DFT results

Within r²SCAN, the (100) surface of La5Si3O in I4/mcm (ending in 2 La over Si) is found to have a surface energy σ of 0.79 J/m².
Within r²SCAN, the (01$\bar{1}$2) facet of ScFe$_{6}$Ge$_{4}$ in #166 (terminated by Ge over 2 Fe) is found to have a surface energy σ of 1.41 J/m².